First-principles data

When N on the Te site (site 2 of 2) in mitrofanovite Pt$_{3}$Te$_{4}$ (site fraction 1/16) is calculated with r²SCAN-L, the substitution energy E$_{sub}$ is 3.3 eV.
When Ga substituting for Zn (site 3 of 3) in MgCu4Zn3 (space group P4/mmm) (1 in 12) is calculated with HSE06, the substitution energy E$_{sub}$ is -0.1 eV.
When Ga on the Si site (site 2 of 5) in C1 Si4 (space group #44) (site fraction 1/40) is calculated with r²SCAN, the substitution energy E$_{sub}$ is 0.5 eV.
When I on the Te site (site 2 of 3) in Cd2 Te3 Zn1 (space group #9) (site fraction 1/18) is calculated with r²SCAN (remark: doubtful), the substitution energy E$_{sub}$ is 1.0 eV.
We ran PET-OMat-S (machine-learned potential) on Ca on the Mg site (site 2 of 2) in Cd1 Mg6 O8 Zn1 (space group #65) (site fraction 1/12) and found that its substitution energy E$_{sub}$ is 0.1 eV.
When Cd on the Sr site in scheelite-type strontium molybdate (site fraction 1/4) is calculated with GGA-PBEsol, the substitution energy E$_{sub}$ is 5.3 eV.
We ran r²SCAN+SOC on a substitutional Li dopant in hcp silver (space group #194) (site fraction 1/36) and found that its substitution energy E$_{sub}$ is -0.5 eV.
We ran r²SCAN on Cd on the In site (13-fold site) in Ga1 In8 Sn6 (space group #148) (site fraction 1/16) (remark: doubtful: it includes the strain energy of another functional's geometry) and found that its substitution energy E$_{sub}$ is 0.2 eV.
We ran PET-OMat-S (machine-learned potential) on Se on the S site (site 4 of 6) in P2 S6 Sb1 Tl1 (space group #4) (site fraction 1/24) and found that its substitution energy E$_{sub}$ is 0.2 eV.
When Hf on the Y site in K1 S4 Si1 Y1 (space group #4) (site fraction 1/4) is calculated with r²SCAN+D3(BJ), the substitution energy E$_{sub}$ is 2.9 eV.
When Al on the In site in Fe1 Hf1 In1 Rh1 (space group #216) (site fraction 1/8) is calculated with r²SCAN, the substitution energy E$_{sub}$ is -1.1 eV.
We ran PET-OMAD-S (machine-learned potential) on Bi substituting for Ta (7-fold site) in Ta3B4 (space group Immm) (1 in 15) and found that its substitution energy E$_{sub}$ is 7.4 eV.
We ran GGA-PBEsol on Sn on the Mg site (next to 4 Mg and 4 Zr) in Mg2 Rh1 Zr1 (space group #216) (site fraction 1/16) and found that its substitution energy E$_{sub}$ is -1.1 eV.
When Li on the Zn site (site 3 of 3) in Sr1 Zn3 (space group #12) (site fraction 1/27) is calculated with GAM (remark: doubtful: it includes the strain energy of another functional's geometry), the substitution energy E$_{sub}$ is 0.2 eV.
We ran HSE06 on P on the Li site in Fe1 La2 Li1 O6 (space group #148) (site fraction 1/4) (remark: not the ground state; doubtful: it includes the strain energy of another functional's geometry) and found that its substitution energy E$_{sub}$ is -5.9 eV.
When Al on the Ga site in C1 Ga2 V3 (space group #213) (site fraction 1/8) is calculated with r²SCAN+rVV10+SOC, the substitution energy E$_{sub}$ is -0.1 eV.